Simulation summary

Ag1 Hf1 Zr1 (P4/nmm), neutral oxygen in an interstitial position (O$_\text{i}$), calculated in a cell of 24 atoms | WC | density of states N(E) averaged over approximately E$_{F}$ ± 0.4 eV 0.800 states/eV per atom
Cd1 Pb2 S4 Sn1 (P4/mmm) | DFT-r2SCAN | density of states N(E) averaged over approximately E$_{F}$ ± 0.4 eV 0.105 states/eV per atom
Pd2 V3 (I4/mmm) | DFT-r2SCAN | density of states N(E) averaged over approximately E$_{F}$ ± 0.4 eV 0.861 states/eV per atom
1T-TaS$_{2}$, zinc substituting for tantalum (Zn$_\text{Ta}$), 11.1% Zn substitution | rVV10 | density of states N(E) averaged over approximately E$_{F}$ ± 0.4 eV 0.415 states/eV per atom
A15 Cr$_{3}$Pt (Pm$\bar{3}$n) | DFT-HSE06 | density of states N(E) averaged over approximately E$_{F}$ ± 0.4 eV 1.075 states/eV per atom
Pd2 Pt9 Ti1 (P4/mmm), indium substituting for palladium (In$_\text{Pd}$), 1 out of 4 | DFT-HSE06 | density of states N(E) averaged over approximately E$_{F}$ ± 0.4 eV 0.741 states/eV per atom
Pb3 S4 Zn1 (Pm$\bar{3}$m) | DFT-PBEsol | density of states N(E) averaged over approximately E$_{F}$ ± 0.4 eV 0.177 states/eV per atom | Voigt–Reuss–Hill shear modulus 33.13 GPa | VRH-averaged elastic modulus E 84.64 GPa | Poisson's ratio ν$_{H}$ in the Hill approximation 0.278 | v$_{L}$ (polycrystal) 3.909 km/s | S-wave velocity of the polycrystalline material 2.169 km/s
Co2 Se3 Ti1 (P2$_{1}$/m), neutral lithium in an interstitial position (Li$_\text{i}$), calculated in a cell of 24 atoms | r²SCAN+rVV10 | density of states N(E) averaged over approximately E$_{F}$ ± 0.4 eV 0.363 states/eV per atom | spin polarization near the Fermi level -68.80 % | total magnetization of the cell 14.23 μ_B | max. atomic spin moment m$_{s}$ 1.873 μ_B